DFT results

HSE06+rVV10 on r2SCAN+rVV10 geometries gives one Ca atom on free-standing graphene with a divacancy whose 4 rim atoms are replaced by N (remark: the same calculation in r2SCAN+rVV10 missed its lab check) a binding energy (at its deepest site, against the free atom, positive if bound) of 6.24 eV, an energy relative to the free atom (at the transition state for passing through) of -4.13 eV, an energy relative to an adatom on the pristine sheet (at its deepest site) of -5.34 eV and an energy relative to an adatom on the pristine sheet (at the transition state for passing through) of -3.23 eV.
HSE06+rVV10 on r2SCAN+rVV10 geometries gives single Pd atom on freestanding pristine monolayer TiS2 in the 1T phase (remark: the same calculation in r2SCAN+rVV10 missed its lab check) a binding energy (at its deepest site, against the free atom, positive if bound) of 3.12 eV and an energy relative to the free atom (at the transition state for passing through) of -0.77 eV.
HSE06+rVV10 on r2SCAN+rVV10 geometries predicts that one Ru adatom on freestanding perfect 1H-MoS2 monolayer with the in-plane lattice expanded by 2% biaxially (remark: the same calculation in r2SCAN+rVV10 missed its lab check) has a binding energy (at its deepest site, against the free atom, positive if bound) of 2.62 eV and an energy relative to the free atom (at the transition state for passing through) of -0.80 eV.
HSE06+rVV10 on r2SCAN+rVV10 geometries gives single Cs atom on freestanding pristine monolayer TiS2 in the 1T phase (remark: the same calculation in r2SCAN+rVV10 missed its lab check) a binding energy (at its deepest site, against the free atom, positive if bound) of 3.40 eV and an energy relative to the free atom (at the transition state for passing through) of 4.51 eV.
HSE06+rVV10 on r2SCAN+rVV10 geometries predicts that one Re atom on free-standing graphene with a Stone-Wales defect (remark: the same calculation in r2SCAN+rVV10 missed its lab check; a second code binds it more weakly) has a binding energy (at its deepest site, against the free atom, positive if bound) of 2.30 eV and an energy relative to the free atom (at the transition state for passing through) of 0.96 eV.
HSE06+rVV10 on r2SCAN+rVV10 geometries gives single ruthenium atom on free-standing graphene with a divacancy whose 4 rim atoms alternate N, O, N, ... (remark: the same calculation in r2SCAN+rVV10 missed its lab check) a binding energy (at its deepest site, against the free atom, positive if bound) of 3.30 eV and an energy relative to an adatom on the pristine sheet (at its deepest site) of -1.94 eV.
PBEsol on rescaled r2SCAN geometries predicts that interstitial carbon paired with off-centre substitutional oxygen on the iridium site in Ir [#225] (108-site cell, pair separation 1.25 Å, 3 common host neighbours, C with 3 and O with 12 Ir neighbours) (remark: not checked against measurements; may include binding to the vacancy beside O; the interaction reaches far, so further shells and periodic images may matter) has a binding energy (positive if they attract) of 1.187 eV.
r2SCAN+rVV10 predicts that lone zirconium atom on a free-standing one-layer 1H-MoS2 membrane with a small pore of two neighbouring missing S columns (remark: this method missed its lab check; a lower state that displaces an atom of the sheet isn't counted) has a binding energy (at its deepest site, against the free atom, positive if bound) of 6.79 eV, an energy relative to bulk Zr (at its deepest site) of -0.83 eV and an energy relative to an adatom on the pristine sheet (at its deepest site) of -3.83 eV.
r2SCAN+rVV10 gives single Zn atom on a pristine 2D GaSe sheet, one monolayer thick and freestanding (remark: this method missed its lab check) a binding energy (at its deepest site, against the free atom, positive if bound) of 0.13 eV, an energy relative to the free atom (at the transition state for passing through) of 1.93 eV, an energy relative to bulk Zn (at its deepest site) of 1.56 eV and an energy relative to bulk Zn (at the transition state for passing through) of 3.62 eV.
RPBE on rev-vdW-DF2 geometries gives one Co atom on defect-free freestanding single-layer 1H-NbS2 (remark: the same calculation in r2SCAN+rVV10 missed its lab check) a binding energy (at its deepest site, against the free atom, positive if bound) of 3.69 eV and an energy relative to the free atom (at the transition state for passing through) of -1.54 eV.
rev-vdW-DF2 on r2SCAN+rVV10 geometries gives a single Mn atom on free-standing graphene with a V_C monovacancy, 6% biaxial tensile strain (remark: the same calculation in r2SCAN+rVV10 missed its lab check) a binding energy (at its deepest site, against the free atom, positive if bound) of 7.40 eV, an energy relative to the free atom (at the transition state for passing through) of -6.54 eV, an energy relative to an adatom on the pristine sheet (at its deepest site) of -6.81 eV and an energy relative to an adatom on the pristine sheet (at the transition state for passing through) of -5.95 eV.
rev-vdW-DF2 on r2SCAN+rVV10 geometries predicts that one Fe atom on free-standing monolayer 1H-MoTe2 with O in place of one Te of the upper face (remark: the same calculation in r2SCAN+rVV10 missed its lab check) has a binding energy (at its deepest site, against the free atom, positive if bound) of 2.91 eV, an energy relative to the free atom (at the transition state for passing through) of -1.88 eV, an energy relative to an adatom on the pristine sheet (at its deepest site) of -1.43 eV and an energy relative to an adatom on the pristine sheet (at the transition state for passing through) of -0.39 eV.
RPBE on r2SCAN+rVV10 geometries predicts that one Bi atom on a substrate-free 1H-MoTe2 single layer with an isolated Te vacancy in the upper atomic plane of Te (remark: the same calculation in r2SCAN+rVV10 missed its lab check) has a binding energy (at its deepest site, against the free atom, positive if bound) of 2.72 eV, an energy relative to the free atom (at the transition state for passing through) of 2.62 eV, an energy relative to an adatom on the pristine sheet (at its deepest site) of -2.72 eV and an energy relative to an adatom on the pristine sheet (at the transition state for passing through) of 2.63 eV.
rev-vdW-DF2 on r2SCAN+rVV10 geometries predicts that single Al adatom on a free-standing h-BN monolayer containing a single B vacancy (remark: the same calculation in r2SCAN+rVV10 missed its lab check) has a binding energy (at its deepest site, against the free atom, positive if bound) of 10.78 eV, an energy relative to the free atom (at the transition state for passing through) of -10.35 eV, an energy relative to an adatom on the pristine sheet (at its deepest site) of -10.46 eV and an energy relative to an adatom on the pristine sheet (at the transition state for passing through) of -10.03 eV.
rev-vdW-DF2 on r2SCAN+rVV10 geometries gives one indium atom on an unsupported GaS monolayer with one sulfur vacancy on the upper side (remark: the same calculation in r2SCAN+rVV10 missed its lab check) a binding energy (at its deepest site, against the free atom, positive if bound) of 1.77 eV, an energy relative to the free atom (at the transition state for passing through) of 0.77 eV, an energy relative to an adatom on the pristine sheet (at its deepest site) of -0.85 eV and an energy relative to an adatom on the pristine sheet (at the transition state for passing through) of 1.69 eV.
RPBE on r2SCAN+rVV10 geometries predicts that one Mo adatom on freestanding perfect h-BN monolayer with the in-plane lattice expanded by 2% biaxially (remark: the same calculation in r2SCAN+rVV10 missed its lab check) has a binding energy (at its deepest site, against the free atom, positive if bound) of -0.13 eV and an energy relative to the free atom (at the transition state for passing through) of 5.19 eV.
HSE06+rVV10 on r2SCAN+rVV10 geometries gives single Y atom on a pristine 2D InSe sheet, one monolayer thick and freestanding (remark: the same calculation in r2SCAN+rVV10 missed its lab check; may not be converged; a lower state that displaces an atom of the sheet isn't counted) a binding energy (at its deepest site, against the free atom, positive if bound) of 4.03 eV.
RPBE on r2SCAN+rVV10 geometries gives individual Fe atom on a free-standing 1H-WSe2 membrane with a hole of one W atom and the six Se atoms bonded to it (remark: the same calculation in r2SCAN+rVV10 missed its lab check; the empty opening is metastable) a binding energy (at its deepest site, against the free atom, positive if bound) of 4.86 eV and an energy relative to an adatom on the pristine sheet (at its deepest site) of -4.03 eV.
r2SCAN+rVV10 gives one Ir atom on a free-standing 1H-MoTe2 sheet with an isolated Mo vacancy (remark: this method missed its lab check) a binding energy (at its deepest site, against the free atom, positive if bound) of 9.76 eV, an energy relative to the free atom (at the transition state for passing through) of -4.98 eV, an energy relative to bulk Ir (at its deepest site) of -2.17 eV, an energy relative to bulk Ir (at the transition state for passing through) of 2.60 eV, an energy relative to an adatom on the pristine sheet (at its deepest site) of -6.31 eV and an energy relative to an adatom on the pristine sheet (at the transition state for passing through) of -1.53 eV.
PBEsol on rescaled r2SCAN geometries predicts that a pair of substitutional Al and Ti atoms on the Cu sublattice of Cu [#225] (108-site cell, d_pair = 3.55 Å, site-to-site distance 3.57 Å, 4 host neighbors in common) (remark: the same calculation in r2SCAN missed its lab check on indium's pairs in Cu and Ag) has a binding energy (positive if they attract) of 0.030 eV.
RPBE on r2SCAN+rVV10 geometries gives single Ru atom on freestanding pristine monolayer PtS2 in the 1T phase (remark: the same calculation in r2SCAN+rVV10 missed its lab check; may not be converged) a binding energy (at its deepest site, against the free atom, positive if bound) of 3.60 eV and an energy relative to the free atom (at the transition state for passing through) of -1.44 eV.
r2SCAN+rVV10 gives one Ir atom on free-standing graphene with a six-atom hole (one ring) whose 6 rim atoms are replaced by N (remark: this method missed its lab check) a binding energy (at its deepest site, against the free atom, positive if bound) of 5.11 eV, an energy relative to bulk Ir (at its deepest site) of 2.48 eV and an energy relative to an adatom on the pristine sheet (at its deepest site) of -3.91 eV.
HSE06+rVV10 on r2SCAN+rVV10 geometries predicts that one Nb atom on free-standing pristine hexagonal bilayer SiO2 (remark: the same calculation in r2SCAN+rVV10 missed its lab check) has a binding energy (at its deepest site, against the free atom, positive if bound) of 1.05 eV and an energy relative to the free atom (at the transition state for passing through) of 0.26 eV.
HSE06+rVV10 on r2SCAN+rVV10 geometries predicts that single Cu atom on freestanding pristine monolayer PtS2 in the 1T phase (remark: the same calculation in r2SCAN+rVV10 missed its lab check) has a binding energy (at its deepest site, against the free atom, positive if bound) of 1.75 eV and an energy relative to the free atom (at the transition state for passing through) of 0.76 eV.